DFT results

* cubic Co12U6Ge4C [Im-3m]: DFT (r2SCAN) Co-site V_zz -3.65 ×10²¹ V/m², quadrupole asymmetry parameter for cobalt 0.84, unsigned quadrupole coupling constant (QCC) of Co 37.0 MHz, highest Co NQR frequency 7.34 MHz, Ge-site V_zz -1.40 ×10²¹ V/m², quadrupole asymmetry parameter for germanium 0.00
* NpPuO4 [R-3m]: r²SCAN+U Np-site μ_spin magnitude (incl. SOC) 2.52 μ_B, Pu-site μ_spin magnitude (incl. SOC) 3.53 μ_B, total spin magnetic moment with spin-orbit coupling 6.72 μB per formula unit
* monoclinic ReYbSi2O7 [C2]: DFT (r2SCAN) net magnetic moment μ 0.0 μB per atom
* RhAgZn2 [P4/mmm]: DFT (r2SCAN) unsigned quadrupole coupling constant (QCC) of Zn 13.6 MHz, highest Zn NQR frequency 4.07 MHz